Simulation summary

HSE06 gives N on O's site next to interstitial H in α-Al2O3 (R-3c) a pairing energy for (N$_\text{O}$–H$_\text{i}$)$^{2+}$ formed from N$_\text{O}^{+}$ + H$_\text{i}^{+}$ (energy released on pairing) of -0.06 eV, a pairing energy for (N$_\text{O}$–H$_\text{i}$)$^{+}$ formed from N$_\text{O}^{0}$ + H$_\text{i}^{+}$ (energy released on pairing) of 0.40 eV, a pairing energy for (N$_\text{O}$–H$_\text{i}$)$^{0}$ formed from N$_\text{O}^{-}$ + H$_\text{i}^{+}$ (energy released on pairing) of 2.36 eV and a pairing energy for (N$_\text{O}$–H$_\text{i}$)$^{2-}$ formed from N$_\text{O}^{-}$ + H$_\text{i}^{-}$ (energy released on pairing) of -0.42 eV. HSE06 predicts that a N$_\text{O}$-Ge$_\text{La}$ pair in hexagonal lanthanum(III) oxide (P$\bar{3}$m1) (remark: Ge_La–N_O(+8) may not be converged; the host may rearrange around N_O(+7); N_O(+7) may not be converged) has a pairing energy for Fermi level at the host's own trapped hole's level (energy released on pairing) of 0.44 eV. HSE06 gives a Ti$_\text{Ga}$-Si$_\text{Ga}$ pair in monoclinic gallia a pairing energy for (Si$_\text{Ga}$–Ti$_\text{Ga}$)$^{2+}$ formed from Si$_\text{Ga}^{+}$ + Ti$_\text{Ga}^{+}$ (energy released on pairing) of -0.27 eV and a pairing energy for (Si$_\text{Ga}$–Ti$_\text{Ga}$)$^{+}$ formed from Si$_\text{Ga}^{+}$ + Ti$_\text{Ga}^{0}$ (energy released on pairing) of 0.02 eV. HSE06 gives Ga on Ge's site next to Sn on Ge's site in diamond-cubic Ge (Fd-3m) a pairing energy for E$_F$ at the VBM (energy released on pairing) of -0.08 eV, a pairing energy for E$_F$ at midgap (energy released on pairing) of -0.08 eV, a pairing energy for E$_F$ at the CBM (energy released on pairing) of -0.08 eV and a pairing energy for neutral defects (energy released on pairing) of -0.08 eV. HSE06 gives a vacancy of As next to a vacancy of B in cubic BAs (F-43m) (remark: v_As–v_B can rearrange into a lower defect; v_As(+1) can rearrange into a lower defect) a pairing energy for (V$_\text{As}$–V$_\text{B}$)$^{+}$ formed from V$_\text{As}^{+}$ + V$_\text{B}^{0}$ (energy released on pairing) of 1.88 eV and a pairing energy for (V$_\text{As}$–V$_\text{B}$)$^{0}$ formed from V$_\text{As}^{+}$ + V$_\text{B}^{-}$ (energy released on pairing) of 2.48 eV. HSE06 gives a Zr$_\text{Hf}$-La$_\text{Hf}$ pair in o-hafnium dioxide (Pca2$_1$) (remark: the host may rearrange around La_Hf–Zr_Hf(+1); the host may rearrange around La_Hf(+1)) a pairing energy for (La$_\text{Hf}$–Zr$_\text{Hf}$)$^{+}$ formed from La$_\text{Hf}^{+}$ + Zr$_\text{Hf}^{0}$ (energy released on pairing) of -0.01 eV. HSE06 gives a Be$_\text{i}$-Mn$_\text{Ga}$ pair in gallium mononitride a pairing energy for (Mn$_\text{Ga}$–Be$_\text{i}$)$^{3+}$ formed from Mn$_\text{Ga}^{+}$ + Be$_\text{i}^{2+}$ (energy released on pairing) of -0.39 eV, a pairing energy for (Mn$_\text{Ga}$–Be$_\text{i}$)$^{2+}$ formed from Mn$_\text{Ga}^{0}$ + Be$_\text{i}^{2+}$ (energy released on pairing) of 0.44 eV and a pairing energy for (Mn$_\text{Ga}$–Be$_\text{i}$)$^{+}$ formed from Mn$_\text{Ga}^{-}$ + Be$_\text{i}^{2+}$ (energy released on pairing) of 1.33 eV. HSE06 gives a Zn$_\text{Cu}$-Zn$_\text{Cu}$ pair in cuprite dicopper oxide a pairing energy for (Zn$_\text{Cu}$–Zn$_\text{Cu}$)$^{2+}$ formed from Zn$_\text{Cu}^{+}$ + Zn$_\text{Cu}^{+}$ (energy released on pairing) of -0.36 eV, a pairing energy for (Zn$_\text{Cu}$–Zn$_\text{Cu}$)$^{+}$ formed from Zn$_\text{Cu}^{0}$ + Zn$_\text{Cu}^{+}$ (energy released on pairing) of 0.28 eV and a pairing energy for (Zn$_\text{Cu}$–Zn$_\text{Cu}$)$^{0}$ formed from Zn$_\text{Cu}^{0}$ + Zn$_\text{Cu}^{0}$ (energy released on pairing) of 0.88 eV. PBE0 predicts that Ga on Si's site next to Sn on Si's site in α-quartz SiO2 (P3221) has a pairing energy for (Ga$_\text{Si}$–Sn$_\text{Si}$)$^{0}$ formed from Ga$_\text{Si}^{0}$ + Sn$_\text{Si}^{0}$ (energy released on pairing) of 0.16 eV and a pairing energy for (Ga$_\text{Si}$–Sn$_\text{Si}$)$^{-}$ formed from Ga$_\text{Si}^{-}$ + Sn$_\text{Si}^{0}$ (energy released on pairing) of -0.05 eV. HSE06 predicts that B on Mg's site next to interstitial H in MgO (Fm-3m) has a pairing energy for E$_F$ at the VBM (energy released on pairing) of 1.16 eV, a pairing energy for E$_F$ at midgap (energy released on pairing) of 1.16 eV and a pairing energy for neutral defects (energy released on pairing) of 5.73 eV. PBE0 predicts that a Sc$_\text{Zr}$-N$_\text{O}$ pair in m-zirconium oxide (remark: the host may rearrange around N_O(+3)) has a pairing energy for (N$_\text{O}$–Sc$_\text{Zr}$)$^{2+}$ formed from N$_\text{O}^{3+}$ + Sc$_\text{Zr}^{-}$ (energy released on pairing) of 1.17 eV. PBE0 predicts that Sn on Ga's site next to interstitial F in InGaZnO4 (P2/m) (an ordered alloy) (remark: F_i can rearrange into a lower defect) has a pairing energy for (Sn$_\text{Ga}$–F$_\text{i}$)$^{+}$ formed from Sn$_\text{Ga}^{+}$ + F$_\text{i}^{0}$ (energy released on pairing) of 0.58 eV and a pairing energy for (Sn$_\text{Ga}$–F$_\text{i}$)$^{0}$ formed from Sn$_\text{Ga}^{+}$ + F$_\text{i}^{-}$ (energy released on pairing) of 0.88 eV.